First-principles data

Q: What does LAK give for gamma-titanium aluminide in P4/mmm?
A: The lattice constant a is 2.825 Å and the lattice constant c is 4.134 Å.
In the lab, TiAl (tetragonal P4/mmm) shows a = 2.831, c = 4.067 Å (phase in multiphase Ta-doped Ti-Al alloy, XRD Rietveld refinement).

Q: What does r²SCAN give for RbYTe2O6 in Pnma?
A: The cohesive energy is 4.68 eV per atom.